Formula; Space group; Method; Modulus of rigidity (G) [GPa]; Young's modulus [GPa]; Poisson ratio (ν); D_calc [g/cm^3]; Hydrostatic bulk modulus [GPa]; A^U; experimental value
Ca₂Ni₂In; C2/c, monoclinic; DFT (r2SCAN); 27.8; 72.4; 0.30; 4.98; 60.0; 0.19; -
HfZr2InB; P4/mmm; DFT (r2SCAN); 88.0; 213; 0.21; 8.12; 123; 0.23; -
CuAuSn; I4/mmm; DFT (r2SCAN); 34.2; 92.4; 0.35; 11.6; 103; 0.06; -
Co₂Fe₃V(PO₄)₆; P1, triclinic; r2SCAN+U; 52.9; 141; 0.34; 3.50; 142; 0.43; -
Ti₅MoIn₂; I4/mmm, tetragonal; DFT (r2SCAN); 54.5; 143; 0.31; 6.60; 123; 0.18; -
RhIr₄Al₅; P4/mmm, tetragonal; DFT (r2SCAN); 130; 332; 0.27; 12.5; 245; 0.03; -
Ca₂NbIr₃; P6₃/mmc, hexagonal; DFT (r2SCAN); 58.3; 156; 0.34; 11.2; 158; 0.69; -
ZnV₂O₄; P1, triclinic; r2SCAN+U; 68.7; 184; 0.34; 5.15; 188; 0.27; ZnV2O4 (Fd-3m): density 5100 kg/m³